In2Ga2P3As (P3m1), (11-20) surface, 10.1 Å film by r2SCAN+D3(BJ) -> γ_surf 0.69 J/m²
Ni2AuZn (Pmmn) by PET-OMat-S (machine-learned potential) (remark: without LO-TO splitting) -> ω_max(Γ) 230 cm-1
CoZrSi (Pnma, #62), (010) face, 7.6 Å slab by r2SCAN+rVV10 -> work function φ 4.30 eV
AlB3PAs3 (Pm, #6), neutral point defect As_P, 32 atoms per supercell by GGA-PBEsol -> electronic density of states near the Fermi level (within about 0.4 eV) 0.062 states/eV per atom
3R-calcium digermanide by PET-OMAD-S (machine-learned potential) -> formation energy -0.53 eV atom⁻¹
WReSSe3 (Pmn21) by TM -> calculated band gap 0.00 eV
K2ZnPo2 (Ibam) by HSE -> calculated largest eigenvalue gap in the neighborhood of the Fermi level 1.970 eV, calculated occupied-unoccupied gap 1.970 eV
CrScSr3O6 (R-3c, #167), point defect Cl_O, substituted fraction x = 1/24 by r²SCAN (remark: not the ground state) -> lattice parameter a 9.793 angstrom, c 10.96 angstrom, average nearest-neighbor distance at the 2-coordinate dopant site 2.416 angstrom, volumetric strain based on volume per atom 2.354 %
Ga2Pd2Ba3 (Immm, #71), (100) face, 6.5 Å slab by WC (remark: doubtful: it includes the strain energy of another functional's geometry) -> γ_surf 0.78 J/m²
InIr2Ti (P4/mmm, #123), (110) face, 6.3 Å slab by mBEEF -> electronic density of states near the Fermi level (within about 0.2 eV) 0.870 states/eV per atom
Cr5KS8 (C2/m, #12), neutral point defect Vac_S (site 1 of 4), 28 atoms per supercell by r2SCAN+rVV10 (remark: not the ground state) -> total spin magnetic moment of the cell 32 Bohr magnetons, max. atomic spin moment m_s 3.233 Bohr magnetons
ZnCdSeTe (Pmn21, #31), point defect Ga_Zn, substituted fraction x = 1/8 by DFT-LDA (remark: doubtful) -> calculated largest eigenvalue gap in the neighborhood of the Fermi level 0.387 eV
Al4RhY2Ge2 (I4/mmm, #139), (101) face, 8.1 Å slab by HSE -> calculated band gap 0.00 eV
Hg3CdSe3Te (R3m, #160) by SCAN0 (remark: doubtful: the run may have ended in a false, metastable or unconverged electronic or spin state) -> calculated band gap 0.51 eV
SnCdNaKS4 (I-4, #82) by PET-OMat-S+D3(BJ) (machine-learned potential) (remark: without LO-TO splitting) -> ω_max(Γ) 351 cm-1
HfO2 (hafnium(IV) oxide) (Pmn21, #31), (100) face, 5.1 Å slab by r²SCAN -> E_vac − E_VBM 5.30 eV
Y4SiAs2Se (I-4m2, #119) by GGA-PBEsol -> minimum optical phonon frequency ω_min at the Γ point (imaginary modes negative) 95.16 cm-1
Al4InP4As (Imm2, #44) by HSE -> lattice parameter a 3.952 angstrom, unit-cell edge length b 3.961 angstrom, c 28.02 angstrom, calculated density 3.193 g cm⁻³, average nearest-neighbor distance 2.404 angstrom, minimum atomic pair distance r_min 2.376 angstrom
Mn3NiSn8 (P422) by GGA-PBEsol (remark: not the ground state) -> formation energy -0.07 eV atom⁻¹
NbTi2Si2C5 (P3m1) by GGA-PBEsol -> electronic density of states near the Fermi level (within about 0.4 eV) 0.314 states/eV per atom
C49 zirconium disilicide, (100) face, 7.3 Å slab by r²SCAN -> work function φ 4.54 eV [lab value: ZrSi2 (Cmcm): work function 3.95 eV]
ScIBr (P21/m, #11), ultrathin sheet, 3 ML by mBEEF (remark: doubtful: the cells may differ in a second way, such as a distortion that only some of them made, so their differences needn't come from the stated change) -> electronic density of states near the Fermi level (within about 0.2 eV) 0.723 states/eV per atom
ZnBeS2 (Pna21, #33), point defect Cu_Zn, substituted fraction x = 1/8 by GGA-PBEsol (remark: doubtful: the moment doesn't fit the electron count, so bands are partly filled on this k-mesh) -> total spin magnetic moment of the cell 0.778 Bohr magnetons, max. atomic spin moment m_s 0.250 Bohr magnetons
TiGeN2O (Cc, #9), point defect Al_Ge, substituted fraction x = 1/6 by MACE-MPA-0 (machine-learned potential) -> substitutional energy -2.52 eV
La2Zn7Ga (P-4m2), neutral Zn vacancy (site 2 of 5), 30-atom cell by OFR2 -> electronic density of states near the Fermi level (within about 0.4 eV) 0.589 states/eV per atom
LaGaO3 (lanthanum gallium oxide) (Imma, #74) by HSE06+BSE -> real part of the complex refractive index at 589 nm with excitonic effects 2.172
ZnZr4N3 (P63/mmc, #194), neutral point defect Vac_Zn, 48 atoms per supercell by GGA-PBEsol -> electronic density of states near the Fermi level (within about 0.4 eV) 0.459 states/eV per atom
CuInGa3 (P21/m), (010) surface, 7.8 Å film by GGA-PBEsol -> work function φ 4.34 eV
NaAcPb2S4 (I4/mmm), (100) surface, 8.9 Å film by HSEsol -> electron affinity χ 3.06 eV
Pt3TiTeSe7 (Cm), sheet, 1 layer by r2SCAN+rVV10 -> cleaving energy 0.32 J/m²
GeSiC (P1), neutral Si-on-Ge antisite (site 1 of 4), 48-atom cell by r2SCAN+rVV10+SOC -> electronic density of states near the Fermi level (within about 0.4 eV) 0.134 states/eV per atom
La5PSb4 (I4/mmm), (110) surface, 12.7 Å film by GGA-PBEsol -> work function φ 3.84 eV